compound, symmetry, system, functional, volume [Å³ per atom]
trigonal Ca2MnI6, P-31m, P = 1 GPa, rev-vdW-DF2, 35.7
tetragonal Ba2Mg4GaSn3, P-4m2, uniaxially strained by +1% along [001], DFT (r2SCAN), 28.5
tetragonal Pt5GeP, P4/mmm, -, GAM, 15.3
IrGa4Al, I4/mcm, -2.4% biaxial strain in the (001) plane, N12, 15.6
hexagonal Zr6GaP2, P-62m, biaxially strained by +3% in the (0001) plane, DFT (r2SCAN), 20.0
Co2AgNi5, P2, -0.75% biaxial strain in the (001) plane, EAM (force field), 11.8
hexagonal Hf2ReCo3, P63/mmc, -, PET-OMat-S (machine-learned potential), 14.4
rhombohedral bismuth cobaltite (BiCoO3), R3m, -, DFT (r2SCAN), 11.8